Calculated properties

heavily Ti-doped α-Ga2O3 (R-3c), [Ti] = 6.5×10²⁰ cm⁻³ (1.56% of Ga sites), neutral dopants repeated periodically, r2SCAN lattice constants of the undoped host, site symmetry 1, SOC neglected; LAK on r2SCAN geometries (remark: the same calculation in HSE06 missed its lab check; another form is close in energy, and other methods may prefer it; other states lie between the host-like edges); calculated change in the band gap on doping (between the host-like band edges) 0.060 eV
germanium (space group Fd-3m) substitutionally doped with beryllium to 6.8×10²⁰ atoms/cm³ (1.56 atomic percent), periodic arrangement of neutral dopant atoms, undoped bulk r2SCAN cell dimensions, without spin-orbit coupling, E_CBM evaluated at L; LAK on r2SCAN geometries (remark: the same calculation in HSE06 missed its lab check); calculated change in the band gap on doping (between the host-like band edges) -0.059 eV